the gas-phase reaction Co(mmp)3 → Co(mmp)2 + mmp (mmp: 1-methoxy-2-methyl-2-propoxo) was studied in ωB97M-V//PBE0-D3(BJ) (remark: not checked against measurements; a ground state's spin is unsure), where its bond-breaking enthalpy at 298 K equals 177.1 kJ mol⁻¹, its ΔG_rxn at 298 K and 1 bar equals 113 kJ mol⁻¹, its ΔG_rxn at 500 K and 1 bar equals 68 kJ mol⁻¹ and its ΔG_rxn at 700 K and 1 bar equals 22 kJ mol⁻¹.
the gas-phase reaction GaMe3(NMe3) → GaMe3 + NMe3 was studied in CCSD(T)//PBE0-D3(BJ), where its bond-breaking enthalpy at 298 K equals 93.6 kJ mol⁻¹.